1. Ag2ZnSiS4 (Pc), -3% axial strain in the [001] direction: DFT (PBEsol) cell volume per atom 20.0 Å3/atom
2. NiPt3 (Pm-3m), at the lattice parameters of TaPt3: EAM (force field) (remark: without LO-TO splitting) maximum zone-center phonon frequency (no LO-TO splitting) 141 cm⁻¹
3. Rb2KTlI4 (P2/m), +2.4% uniaxial strain along [100], other dimensions held: DFT (PBEsol) strain energy Es 1.585 meV atom⁻¹, σ_uniaxial (tensile > 0) 0.457 GPa
4. Cd4Zn3S5Te2 (R3m), -1% (0001) biaxial strain: PET-OMat-S+D3(BJ) (machine-learned potential) strain energy Es 1.347 meV atom⁻¹, avg. in-plane stress (+ = tension) -0.873 GPa
5. Li2GaRhO4 (P2/m): r2SCAN meta-GGA theoretical min. direct gap 1.948 eV
6. CuCrO2 (Cmcm), at 6 GPa: DFT (PBEsol) unit-cell parameter a 2.911 Å, lattice constant b 4.788 Å, c-axis lattice parameter 11.52 Å, density ρ 6.101 g/cm^3, average distance from each atom to its closest neighbor 1.855 Å, minimum distance from O to its nearest neighbors 1.823 Å
7. Cu3ZnO4 (P-43m): HSE06 hybrid DFT cell volume per atom 11.5 Å3/atom
8. Cu2Si (Cmcm): vdW-DF-cx cell volume per atom 12.0 Å3/atom
9. InAl3P2As2 (Amm2): HSE06 hybrid DFT theoretical E_gap 1.61 eV
10. CoRh2Pt (I-4m2): PBEsol+DMFT largest lasting magnetic moment of any d shell in the paramagnetic regime 1.348 μ_B, largest unscreened (instantaneous) d-shell local moment 1.843 μ_B, quasiparticle mass enhancement 2.337
11. Sc2O2S (C2/c): DFT (PBEsol) mean Sc-site bond distance (CN = 3) 2.081 Å
12. ZrSnSe4 (P2/m): SOGGA theoretical E_gap 0.00 eV
13. TiPt2S3Se3 (P3m1), -4.5% (0001) biaxial strain: optB88-vdW cell volume per atom 20.6 Å3/atom
14. In2Al3P4As (R3m): HSE06 hybrid DFT cell volume per atom 23.0 Å3/atom
15. Mo3WSe12 (R-3): r2SCAN meta-GGA density ρ 6.684 g/cm^3, average distance from each atom to its closest neighbor 2.482 Å, unit-cell parameter a 12.59 Å, c-axis lattice parameter 7.704 Å, W–neighbour distance averaged over the 6 closest atoms 2.481 Å, Mo–neighbour distance averaged over the 6 closest atoms 2.487 Å
16. Mg3HgO4 (P3m1): DFT (PBEsol) heat of formation -2.05 eV atom⁻¹
17. Ge7C (Amm2): HSE12 lowest ω_opt(Γ) (< 0 if imaginary) 59.85 cm⁻¹
18. Pb2AlTaO6 (Fm-3m), 4.5 GPa: GAM (remark: without LO-TO splitting) maximum zone-center phonon frequency (no LO-TO splitting) 793 cm⁻¹
19. Cs2AgAs (Cmcm), +4.5% biaxial strain in the (001) plane, other dimensions held: r2SCAN meta-GGA strain energy Es 17.39 meV atom⁻¹, avg. in-plane stress (+ = tension) 1.459 GPa
20. hexagonal LiZnSb: DFT (PBEsol) heat of formation -0.37 eV atom⁻¹
21. Fe2CoIr6 (P-31m), +3% (0001) biaxial strain: PET-OMat-S (machine-learned potential) lowest ω_opt(Γ) (< 0 if imaginary) 77.66 cm⁻¹
22. W6Al2GaC3 (Cm): DFT (PBEsol) cell volume per atom 12.9 Å3/atom
23. PtZn2Ga (P4/mmm): vdW-DF3-opt1 cell volume per atom 14.7 Å3/atom
24. cubic ZrO2 (Fm-3m): DFT (PBEsol) theoretical E_gap 3.32 eV; vs experimental value: band gap = 5.8 eV (cubic fluorite, indirect)